AlMe3 adsorbed on InP(100)-(2×2), ending in P dimers with one H each (coverage 0.72 per nm², intact) was studied in RPBE-D3//r2SCAN+rVV10 (remark: not checked against measurements; at best metastable, as a reacted form is lower in r2SCAN+rVV10), where its adsorption energy (against half a free Al2Me6 molecule) equals -0.60 eV.